DFT-PBEsol predicts that Hf2Au [No. 139] (remark: without LO-TO splitting) has a highest zone-center phonon frequency of 167 cm⁻¹. revPBE predicts that WReO6 [P4/mmm] (remark: without LO-TO splitting) has a highest zone-center phonon frequency of 855 cm⁻¹. Stillinger-Weber (force field) gives a sheet of ordered W0.5Mo0.5Se2 (remark: without LO-TO splitting) a highest zone-center phonon frequency of 392 cm⁻¹. PET-MAD-S 1.6 (machine-learned potential) predicts that SnPtS2Te2 [Cm] (remark: without LO-TO splitting) has a highest zone-center phonon frequency of 307 cm⁻¹. DFT-PBE predicts that CsCl-type PdCu (remark: without LO-TO splitting) has a highest zone-center phonon frequency of 209 cm⁻¹. optB86b-vdW predicts that half-Heusler HfNiSi ([001] axis strained uniaxially by +2.25%) (remark: without LO-TO splitting) has a highest zone-center phonon frequency of 308 cm⁻¹. DFT-r2SCAN predicts that Ca4BiAs [I4mm] (at 2 GPa) (remark: without LO-TO splitting) has a highest zone-center phonon frequency of 240 cm⁻¹. rSCAN gives a sheet of WS2 (+1% uniaxial strain along a shortest lattice vector) (remark: without LO-TO splitting) a highest zone-center phonon frequency of 437 cm⁻¹. MACE-MPA-0 (machine-learned potential) predicts that Co2TiRuSi8 [No. 25] (remark: without LO-TO splitting) has a highest zone-center phonon frequency of 443 cm⁻¹. GFN1-xTB (tight binding) gives ordered Si0.75Sn0.25 [No. 115] ((001) in-plane biaxial strain of -1.6%) (remark: without LO-TO splitting) a highest zone-center phonon frequency of 467 cm⁻¹. PET-OMAD-S+D3(BJ) (machine-learned potential) gives Ga2AlAs3 [No. 44] ((001) in-plane biaxial strain of +1%) (remark: without LO-TO splitting) a highest zone-center phonon frequency of 356 cm⁻¹. MACE-MPA-0 (machine-learned potential) predicts that PbSn [No. 166] ((10-10) in-plane biaxial strain of +3%, no out-of-plane cell relaxation) (remark: without LO-TO splitting) has a highest zone-center phonon frequency of 59 cm⁻¹. SevenNet-l3i5+D3(BJ) (machine-learned potential) gives LaScAl2O6 [No. 121] (remark: without LO-TO splitting) a highest zone-center phonon frequency of 740 cm⁻¹. PET-MAD-S 1.6+D3(BJ) (machine-learned potential) gives InGa3Se4 [P3m1] (remark: without LO-TO splitting) a highest zone-center phonon frequency of 298 cm⁻¹. SevenNet-l3i5 (machine-learned potential) gives KLaZr2O6 [Amm2] (remark: without LO-TO splitting) a highest zone-center phonon frequency of 723 cm⁻¹. MACE-MPA-0 (machine-learned potential) gives CoCuAl [No. 107] (remark: without LO-TO splitting) a highest zone-center phonon frequency of 284 cm⁻¹.